Calculated properties

According to PET-MAD-S 1.6+D3(BJ) (machine-learned potential), Bi2Sb2Se3STe2 [Pm] has a G_VRH of 18.36 GPa, a polycrystalline Young's modulus (Hill) of 46.98 GPa, a highest Gamma-point phonon wavenumber of the calculated cell of 232.3 1/cm, a mixing energy relative to BiSbSe2Te and BiSbS2Te in the P2/m structure of 1.536 meV/atom and a Poisson's ratio (Hill) of 0.279.
According to PET-OMat-S (machine-learned potential), Cr_{Fe} in full-Heusler Co2FeAl (1 out of 8) has a ΔE_sub of 0.57 eV.
At the r²SCAN level, CoNiSi2 [Pmm2] shows a total magnetic moment per atom of 0.12 μB/atom.
At the PBEsol level, a (100)-oriented Fe2CoNi surface [I-4m2] (d_slab = 6.9 Å) shows a WF of 4.60 eV.
In experiments on the (110) surface of InP (F-43m), the electron affinity is 4.38 eV (single crystal, (110) face, photoelectric threshold minus gap). According to PBE, a (110)-oriented zinc-blende InP surface (d_slab = 10.5 Å) has an electron affinity of 4.14 eV.
At the PBE level, the (10-10) surface of CrMn3Te4 [P-3m1] (10.7 Å film) (remark: not the ground state; doubtful: it includes the strain energy of another functional's geometry) shows an E_surf of 0.35 J m-2.
According to PET-OMat-S (machine-learned potential), CuAu-ordered AlGaN2 has a mixing energy relative to GaN and AlN in the F-43m structure of 1.530 meV/atom.
According to PBEsol, BaHfPt2Bi2 [R3m] has a DOS near E_F (about ±0.4 eV) of 0.322 states/eV per atom.